Nb replacing Ge (Nb_{Ge}) in α-quartz GeO₂ (P3₁21) was studied in DFT (r2SCAN), where its QTAIM charge of the Nb atom with the defect in the +1 charge state equals 2.83 e and its QTAIM charge of the Nb atom with the defect in the -1 charge state equals 2.79 e.
Within DFT (r2SCAN), Nb on Dy's site in Dy2O3 (Ia-3) (on the 8a site with 6 O neighbours at a mean 2.28 Å) is found to have a QTAIM charge of the Nb atom with the defect in the +2 charge state of 2.87 e, a QTAIM charge of the Nb atom with the defect in the +1 charge state of 2.48 e, a QTAIM charge of the Nb atom with the defect in the 0 charge state of 2.03 e and a QTAIM charge of the Nb atom with the defect in the -1 charge state of 1.54 e.
Within DFT (r2SCAN), Nb replacing Sc (Nb_{Sc}) in ScAl₇N₈ (Cm) (an ordered alloy) is found to have a QTAIM charge of the Nb atom with the defect in the +2 charge state of 2.41 e, a QTAIM charge of the Nb atom with the defect in the +1 charge state of 2.09 e, a QTAIM charge of the Nb atom with the defect in the 0 charge state of 1.73 e and a QTAIM charge of the Nb atom with the defect in the -1 charge state of 1.28 e.